{"formula": "Cu2O(100) with 5.6 bridging OH per nm² (a model of copper's native oxide)", "case": "reaction CoCp2 → Co(C5H5)* + C5H5* (CoCp2 = bis(cyclopentadienyl)cobalt), 1.43 nm² cell", "xc": "r2SCAN+rVV10", "final-state (FS) bond length of the new Co–O bond [Å]": 1.94, "final-state (FS) bond length of the new C–Cu bond [Å]": 2.05}